First-principles data

Calculations on the band of the Si-Si stretch of SiH3 bonded to Si (mixed with the Si-Si stretch of SiH2 bonded to two Si; motion of the slab's own bonds; one mode per cell) at the reacting site after the step Si2H6(g) → Si2H5* + H* (at two neighbouring top atoms (bare Si and bare Si)) on Si(111) surface with all other sites capped by H (slab model with a cell area of 1.2 nm²) with r²SCAN+rVV10 (remark: the product may have lower forms; less sure, as it couples to atoms that were held) yield an ω_harm of 395 cm-1.